First-principles data

According to hybrid DFT (HSE06), Y2Sb in P4/nmm has an enthalpy of formation of -0.99 eV per atom.

According to r2SCAN+rVV10, tetragonal GeZr3O8 in #121 has an enthalpy of formation of -3.34 eV per atom.